Computed values

formula; symmetry; case; theory; remark; result
rhombohedral BaNiC2O6; R-3m; -; DFT-HSE06; "not the ground state; doubtful"; conduction-band effective mass 1.58 m0
monoclinic In2GaAs3; C2/m; (001) in-plane biaxial strain of -2%; vdW-DF-cx; -; DOS near EF (about ±0.4 eV) 0.314 states/eV per atom
cubic PdAgZnTl; F-43m; -; optB88-vdW; -; V/N 18.6 Å³/atom
tetragonal Zr3Co2Cu; P4/mmm; (001) in-plane biaxial strain of +0.5%; EAM (force field); -; "strain energy Es 0.242 meV/atom; mean in-plane normal stress in the tension-positive convention 0.463 GPa"
HfWO4; I41md; -; DFT-PBEsol; -; DOS near EF (about ±0.4 eV) 0.386 states/eV per atom
triclinic Cs2AlInC4O12; P-1; -; DFT-PBEsol; doubtful: two programs disagree under PBEsol; directionally averaged hole effective mass (harmonic mean) 4.717 m0
InAl4P4N; Imm2; -; GFN1-xTB (tight binding); -; lowest optical phonon frequency at Γ (imaginary shown as negative) 49.00 cm⁻¹
trigonal Nb3TeI7; P3m1; [11-20] axis strained uniaxially by -0.8%; HSE06+D3(BJ); -; calculated band gap 1.18 eV